First-principles data

Within HSE06, CaTh₂N₃F in Cmcm is found to have a calculated minimum direct energy gap of 2.67 eV and a calculated energy gap including spin-orbit interaction of 1.75 eV. Within r²SCAN, Mn₂RuAg in P4/mmm is found to have a compression modulus of 125 GPa.